Simulation summary

a-HfO₂ with a surface OH coverage of 6.7 per nm², reaction O-[C3H9Si]* + Hf(NO3)4 → O-Hf(NO3)3* + [C3H9Si]NO3 at a full inhibitor layer of (dimethylamino)trimethylsilane (bound by SiMe3(NMe2) + H* → SiC3H9* + C2H7N; 2.5 per nm²), less one molecule per cell,, 1.19 nm² surface unit cell, gas-phase pressure of 10 Pa | transition-state theory on ωB97M-V//r2SCAN+rVV10 (remark: not checked against measurements; one patch of a glass that a learned potential made; with estimated vibrations) | log10 of the net turnover frequency in s⁻¹ at 150 °C, neglecting competing reactions -12.3 | log10 of the net turnover frequency in s⁻¹ at 250 °C, neglecting competing reactions -7.4 | log10 of the net turnover frequency in s⁻¹ at 350 °C, neglecting competing reactions -4.1